O-deficient orthorhombic Pca2_1 HfO₂ with uncompensated vacancies on 1.56% of the O sites, +2% biaxially strained single-domain (001) film, Hf₃₂O₆₃ cell, axes 1 and 3 along the long axis and the fluorite-referenced polarization, respectively by r2SCAN+rVV10 (remark: not checked against measurements) => piezoelectric constant d33,f of a clamped film (along its normal) -6.00 pm/V
hydroxylated (101) face of α-cristobalite (SiO₂) bearing 4.9 Q³ silanols per nm², etch step (*CH2)2(*O)SiF + HF(g) → (*CH2)2SiF2 + *OH (HF breaking the Si-O back bond; CH2 in place of two of the site's O neighbours), computational cell spanning 1.63 nm² in the surface plane by r2SCAN+rVV10 (remark: charges from the smooth valence density) => total Bader charge of the atoms that came from the gas (at the transition state) -0.11 e, total Bader charge of the atoms that came from the gas (with the products adsorbed) -0.19 e
non-crystalline In–Ga–Zn oxide with [In]:[Ga]:[Zn] = 4:2:3, O atom (of a hydroxyl; neighbours In at 2.14 Å (which has 6 O), In at 2.18 Å (6 O), In at 2.22 Å (6 O); H at 1.020 Å; 1.02 Å from the defect) at interstitial H (charge -1; as a hydroxyl; nearest metals Zn at 2.4 Å, Zn at 2.6 Å, Ga at 2.7 Å, In at 2.8 Å and In at 2.8 Å) by r2SCAN ΔSCF (remark: a learned potential made the glass; metals trap two of the electrons, and in HSE06 such forms are almost never as stable as charge +1; without the cell's charged background, about 0.2 eV higher per unit of positive charge) => core-level O 1s binding-energy shift (relative to its element's mean in the defect-free film) 0.92 eV
vacancy-compensated Zn-doped wurtzite Al₀.₇₅Sc₀.₂₅N (Zn on 12.5% of cation sites, vacancies on 4.17% of N sites), no applied stress, one quasirandom Al₃₀Sc₁₂Zn₆N₄₆ supercell, single-domain homogeneous reversal by way of the h-BN-type structure by HSE06 on r2SCAN+rVV10 geometries (remark: not checked against measurements) => switching barrier 82.9 meV per formula unit
wurtzite aluminium nitride, V_N, direction-averaged, q = +1, n_def = 1e20 cm⁻³, carrier-phonon scattering not included by PBEsol (partly with r2SCAN force constants) + T-matrix and Boltzmann transport (remark: the same calculation in r2SCAN missed its lab check on dopants that give free carriers; the defect's scattering is probably a little low; a lower structure may have been missed; this charge state may not be the stable one) => lattice thermal conductivity at 300 K (free paths limited by boundaries to 20 nm) 28.0 W/(m K), lattice thermal conductivity at 300 K (free paths limited by boundaries to 100 nm) 57.7 W/(m K), lattice thermal conductivity at 300 K (free paths limited by boundaries to 1000 nm) 103 W/(m K)
Al on Ga's site with added F near the interface of amorphous Al2O3 on amorphous InGaZnO4, 0.4 Å into the amorphous InGaZnO4 from interface 1 by hybrid DFT (HSE06) (remark: one site in one model; includes a wider rearrangement of the stack; not checked against measurements) => passivation reaction energy (negative if exothermic) exchanging atoms with F2 molecules (Fermi level at mid-gap of amorphous InGaZnO4) -2.72 eV, passivation reaction energy (negative if exothermic) from HF, releasing 1/2 H2 (Fermi level at mid-gap of amorphous InGaZnO4) 0.19 eV
BCl₂ adsorbed on Ru(0001) with an B precoverage of 23.6 nm⁻², 1.02 nm² of surface per periodic cell by RPBE//rev-vdW-DF2 (remark: the same calculation in rev-vdW-DF2 missed its lab check on clean surfaces; an adsorbed state may be short-lived; the layer has a lower arrangement that the search missed; the search may have missed a lower arrangement of the layer) => change in adsorption energy from the clean surface (positive if weaker) 0.04 eV
Nb(110) whose terrace holds 0.8 F atoms per nm², etch step *NbOF2 + *F → NbOF3(g) (the Nb is an adatom, and takes F from the terrace), simulation cell with a 1.23 nm² cross-section parallel to the surface by r2SCAN+rVV10 (remark: not checked against measurements; the saddle may be that of another motion) => reverse barrier (from the adsorbed products) 0.13 eV
vacuum-separated ZrO₂ (111) slab containing 5 cation layers and constructed from the monoclinic structure (space group P21/c), surface excess of 4 O per 49 Å² on each side, as peroxo species by r2SCAN+rVV10 (remark: not checked against measurements) => change from the bulk in the spacing between cation layers 1 and 2 (counted from the surface, mean of both faces) 0.9 %, change from the bulk in the spacing between cation layers 2 and 3 (counted from the surface, mean of both faces) 0.6 %
magnesium- and zirconium-codoped wurtzite GaN, with 16.7% and 16.7% of cation sites occupied, respectively, σ = 0, monodomain, single SQS configuration, Ga₃₂Mg₈Zr₈N₄₈ by DFT (LDA) (remark: the same calculation in r2SCAN+rVV10 missed its lab check) => piezoelectric constant d33 12.8 pm/V, piezoelectric constant d31 -4.9 pm/V, piezoelectric constant d15 -4.3 pm/V, piezoelectric constant d33,f of a clamped film (along c) 8.19 pm/V
bond scission of adsorbed CH₂C(O)CHC(CH₂)O that gives CH₂C(O)CHC(CH)O* and H* on cobalt (0001) by harmonic transition-state theory on r2SCAN+rVV10//rev-vdW-DF2 (remark: the same calculation in rev-vdW-DF2 missed its lab check on barriers; its magnetic state may differ from rev-vdW-DF2's) => log10 of the backward rate constant in s⁻¹ (300 °C, per site at unit coverages) 6.1
4H-SiC (P63mc), V on Si's site, 4H polytype, quasi-cubic (k) Si site, charge +1 by hybrid DFT (HSE06) (remark: from a small supercell, whose images affect the defect strongly) => distance from V to C (the 3 nearest C) 1.91 Å, stretching force constant between V and C (the 3 nearest C) 13.0 eV/Å², distance from V to C (the 4th nearest C) 1.92 Å, stretching force constant between V and C (the 4th nearest C) 12.1 eV/Å²
indium gallium zinc oxide (InGaZnO₄) (P2/m), Ga_Zn–V_In pair, no cation disorder, lowest-energy defect geometry at each charge by HSEsol (remark: not checked against measurements) => lowest principal value of the elastic dipole (positive if it expands the crystal) (charge -2, Fermi level at the valence band top) -3.5 eV, middle principal value of the elastic dipole (positive if it expands the crystal) (charge -2, Fermi level at the valence band top) -0.4 eV, highest principal value of the elastic dipole (positive if it expands the crystal) (charge -2, Fermi level at the valence band top) -0.1 eV
diamond cubic elemental silicon (Fd3̄m), Pt_Si–Oᵢ pair, charge state +1, Cs symmetry by HSE06 at r2SCAN's lattice => mean distance from O to 2 Si neighbours (for the defect's O, 64-site cell, one k-point) 1.616 Å
gaseous VCl2 by PBE0-D3(BJ) => V-Cl distance (centre to ligand) 2.190 Å, intrinsic atomic orbital charge on the central V 1.02 e, Bader charge on the central V 1.33 e
clean Cu(111) single-crystal surface, ordered monolayer of the thiol C12H26S (R-SH → RS* + ½ H2, R = dodecyl), 1-molecule cell, 4.55 molecules/nm² by BEEF-vdW on rev-vdW-DF2 geometries (remark: not checked against measurements) => work function of the uncoated surface 4.98 eV